Computed values

At the r2SCAN+DMFT at 600 K, paramagnetic level, V2Cu3O8 [P2_1/c, monoclinic] shows a largest instantaneous local moment along one axis by DMFT of 0.93 μB and a paramagnet's largest lasting local moment along one axis by DMFT of 0.82 μB.

At the r2SCAN+DMFT at 600 K, paramagnetic level, Cu2GdO4 [C2/c, monoclinic] shows a largest instantaneous local moment along one axis by DMFT of 0.91 μB and a paramagnet's largest lasting local moment along one axis by DMFT of 0.71 μB.

At the PBEsol+DMFT at 600 K, paramagnetic level, Fe2Li3O5 [C2/c, monoclinic] shows a largest instantaneous local moment along one axis by DMFT of 4.65 μB, a paramagnet's largest lasting local moment along one axis by DMFT of 4.61 μB and a gap of the paramagnet by DMFT of 0.0 eV.

At the PBEsol+DMFT at 600 K, paramagnetic level, FeSiP3O11 [R-3c, rhombohedral] shows a largest instantaneous local moment along one axis by DMFT of 4.76 μB, a paramagnet's largest lasting local moment along one axis by DMFT of 4.74 μB and a gap of the paramagnet by DMFT of 5.5 eV.

According to PBEsol+DMFT at 600 K, paramagnetic, CuSiO3 [Cmc21] has a largest instantaneous local moment along one axis by DMFT of 0.94 μB and a paramagnet's largest lasting local moment along one axis by DMFT of 0.87 μB.

According to r2SCAN+DMFT at 600 K with a fixed double counting, paramagnetic, Al8Mn4Ca [I4/mmm, tetragonal] (double counting: fixed, kelvin: 600) has a largest instantaneous local moment along one axis by DMFT of 2.44 μB.

According to r2SCAN+DMFT at 600 K, paramagnetic, SnV3O9 [Cc] has a largest instantaneous local moment along one axis by DMFT of 1.57 μB and a paramagnet's largest lasting local moment along one axis by DMFT of 0.82 μB.

At the PBEsol+DMFT at 600 K, paramagnetic level, V2Bi5O12 [C2, monoclinic] shows a largest instantaneous local moment along one axis by DMFT of 1.64 μB, a paramagnet's largest lasting local moment along one axis by DMFT of 1.00 μB and a gap of the paramagnet by DMFT of 0.7 eV.

At the PBEsol+DMFT at 600 K, paramagnetic level, HoCoB5O10 [P21/c] (remark: 4f moments left out; 4f levels left out) shows a largest instantaneous local moment along one axis by DMFT of 2.91 μB, a paramagnet's largest lasting local moment along one axis by DMFT of 2.90 μB and a gap of the paramagnet by DMFT of 5.5 eV.

At the r2SCAN+DMFT at 600 K, paramagnetic level, Ru2Ba3O7 [I4/mmm, tetragonal] shows a largest instantaneous local moment along one axis by DMFT of 1.81 μB, a paramagnet's largest lasting local moment along one axis by DMFT of 1.16 μB and a paramagnet's gap by DMFT of 0.0 eV.

At the r2SCAN+DMFT at 600 K, paramagnetic level, TiNb2O6 [P321] shows a largest instantaneous local moment along one axis by DMFT of 1.44 μB, a paramagnet's largest lasting local moment along one axis by DMFT of 0.70 μB and a paramagnet's gap by DMFT of 0.0 eV.

At the r2SCAN+DMFT at 600 K, paramagnetic level, NbRuSr2O6 [P6_3/mmc, hexagonal] shows a largest instantaneous local moment along one axis by DMFT of 1.25 μB and a paramagnet's largest lasting local moment along one axis by DMFT of 0.00 μB.